Computed values

With AM05, we obtain for Au₂Th (P6/mmm, No. 191) (at a pressure of 1.5 GPa) an average DOS within approximately ±0.2 eV of the Fermi level of 0.588 states/eV per atom and a mean magnitude of the group velocity on the Fermi surface of 5.052 10⁵ m/s. Calculations on VPbO₃ (Pm-3m, No. 221) (in the unit cell of PbSbO₃) with WC yield an average DOS within approximately ±0.2 eV of the Fermi level of 0.462 states/eV per atom, a spin polarization near the Fermi level of 99.99 % and a largest single-site spin moment (m_max) of 0.981 μ_B. With r²SCAN, we obtain for molybdenum phosphide (P-6m2, No. 187) an average DOS within approximately ±0.2 eV of the Fermi level of 0.371 states/eV per atom and a mean magnitude of the group velocity on the Fermi surface of 6.422 10⁵ m/s. Calculations on NbPtSi (F-43m) with PBE yield an average DOS within approximately ±0.2 eV of the Fermi level of 1.319 states/eV per atom, a mean magnitude of the group velocity on the Fermi surface of 2.304 10⁵ m/s, a Hill-averaged shear modulus G_H of 28.21 GPa, a VRH Young's modulus of 80.36 GPa, an elastic stiffness coefficient c11 of 204.6 GPa and an elastic stiffness coefficient c12 of 163.7 GPa. With LDA, we obtain for CoRhRuNb (Pmmm, No. 47) (+3% (001) biaxial strain) an average DOS within approximately ±0.2 eV of the Fermi level of 0.978 states/eV per atom and a mean magnitude of the group velocity on the Fermi surface of 3.765 10⁵ m/s. Calculations on WNb₂CN₂ (P3m1, No. 156) with r²SCAN yield an average DOS within approximately ±0.2 eV of the Fermi level of 0.162 states/eV per atom. Calculations on HgGeSb₂ (R3m, No. 160) ([0001] axis strained uniaxially by +1.6%) with r2SCAN+SOC yield an average DOS within approximately ±0.2 eV of the Fermi level of 0.283 states/eV per atom. With PBEsol, we obtain for Cd₅ZnP₂BiAs (Amm2, No. 38) ((001) biaxial strain, ε_∥ = +3%, ε_⊥ = 0) an average DOS within approximately ±0.2 eV of the Fermi level of 0.120 states/eV per atom, an energy relative to the unstrained structure of 8.991 meV atom⁻¹ and an average in-plane stress (tensile positive) of 2.008 GPa. Calculations on cubic calcium ruthenium trioxide (in the unit cell of SrRuO₃) with revTPSS yield an average DOS within approximately ±0.2 eV of the Fermi level of 0.286 states/eV per atom, a spin polarization near the Fermi level of -42.90 % and a largest single-site spin moment (m_max) of 1.429 μ_B. Calculations on a nanosheet of ordered W₀.₅Mo₀.₅Te₂ with PBEsol yield an average DOS within approximately ±0.2 eV of the Fermi level of 0.194 states/eV per atom. In experiments on Au2Mn (I4/mmm), the ordered moment is 3 μB (CaC2 type, for Mn). With r²SCAN, we obtain for Au₂Mn (I4/mmm, No. 139) an average DOS within approximately ±0.2 eV of the Fermi level of 0.317 states/eV per atom, a mean magnitude of the group velocity on the Fermi surface of 8.686 10⁵ m/s, a spin polarization near the Fermi level of -13.41 % and a largest single-site spin moment (m_max) of 4.123 μ_B. Calculations on InB₂P₃ (P3m1, No. 156) (at a pressure of 8 GPa) with PBE yield an average DOS within approximately ±0.2 eV of the Fermi level of 0.192 states/eV per atom.